## CH3C(O)CHC(CH2)O on Rh(111) with 23.5 preadsorbed B atoms per nm², supercell area of 1.57 nm²
rev-vdW-DF2 results
remark: the surface itself rearranges; the layer has a lower arrangement that the search missed; the search may have missed a lower arrangement of the layer
shortest C–B bond length between adsorbate and surface: 1.62 Å
shortest O–B bond length between adsorbate and surface: 1.35 Å
longest C-C bond length in the adsorbate: 1.53 Å
maximum C-O bond length within the adsorbate: 1.47 Å